Computed values

Within DFT-PBEsol, trigonal ordered GaP$_{0.5}$As$_{0.5}$(11-20) (#156) (thickness t = 3.9 Å) is found to have a surface energy σ of 0.58 J/m^2.
orthorhombic PdTh(001) (#62) (thickness t = 5.8 Å) was studied in r2SCAN+SOC (remark: doubtful: it includes the strain energy of another functional's geometry), where its surface energy σ equals 1.46 J/m^2.
hexagonal MoCrN$_2$(10-10) (#194) (thickness t = 12.0 Å) was studied in PET-OMat-S (machine-learned potential), where its surface energy σ equals 1.78 J/m^2.
The (11-20) surface of LiPt (P-6m2) (5.5 Å film) was studied in DFT-PBEsol (remark: doubtful: it includes the strain energy of another functional's geometry), where its surface energy σ equals 1.68 J/m^2.
Within DFT-PBEsol, rhombohedral Mo$_6$W(11-20) (#148) (thickness t = 17.6 Å) is found to have a surface energy σ of 3.32 J/m^2.
Within PET-OMat-S (machine-learned potential), tetragonal Co$_2$CaGe$_2$(101) (#139) (thickness t = 11.1 Å) is found to have a surface energy σ of 1.35 J/m^2.
Within PBE+D3, orthorhombic copper germanium selenide(100) (thickness t = 6.0 Å) (remark: doubtful: it includes the strain energy of another functional's geometry) is found to have a surface energy σ of 0.69 J/m^2.
The (110) surface of NbP (I41md) (4.7 Å film) was studied in PET-OMAD-S (machine-learned potential), where its surface energy σ equals 2.27 J/m^2.
Within DFT-PBE, tetragonal VLaLiO$_4$(100) (#129) (thickness t = 3.8 Å) is found to have a surface energy σ of 0.66 J/m^2.
Within DFT-PBEsol, monoclinic Ti$_5$Te$_2$Se$_2$(110) (#12) (thickness t = 13.4 Å) is found to have a surface energy σ of 1.44 J/m^2.
tetragonal ordered HfTa$_{0.5}$Nb$_{0.5}$C$_2$(110) (#123) (thickness t = 11.4 Å) was studied in PET-MAD-S 1.6 (machine-learned potential), where its surface energy σ equals 1.62 J/m^2.
tetragonal SnCuAg(001) (#139) (thickness t = 6.4 Å) was studied in PET-MAD-S 1.6 (machine-learned potential), where its surface energy σ equals 0.49 J/m^2.
orthorhombic Fe$_3$Mn(010) (#65) (thickness t = 6.0 Å) was studied in MEAM (force field), where its surface energy σ equals 2.14 J/m^2.
The (010) surface of TiRuO4 (Cmmm) (13.2 Å film) was studied in PET-OMat-S (machine-learned potential), where its surface energy σ equals 0.49 J/m^2.
Within DFT-PBE, tetragonal PbYPS(110) (#123) (thickness t = 11.6 Å) is found to have a surface energy σ of 0.43 J/m^2.
trigonal In$_3$PAs$_2$(11-20) (#156) (thickness t = 8.6 Å) was studied in DFT-PBE, where its surface energy σ equals 0.47 J/m^2.